First-principles data

## amorphous SiO2 of low density, one H2 molecule, at one cell's bottleneck, centred 3.24 Å from the nearest atom of the undisturbed glass, closest contact H to O 2.95 Å
r2SCAN on r2SCAN+rVV10 geometries results
remark: not checked against measurements; the glass is a bond-switching model; the top is approximate, as no saddle converged
permeation energy barrier ΔE<sub>perm</sub> (top of the easiest pathway through the glass, with the free gas as zero): -0.01 eV
activation energy for diffusion, from the most stable site to the top of the easiest path through the glass: 0.03 eV